First-principles data

formula; symmetry; case; functional; calculated E_g (direct) [eV]
KNbO₃; Pm3̄m, No. 221; under an applied pressure of 12 GPa; DD-r²SCANH; 4.172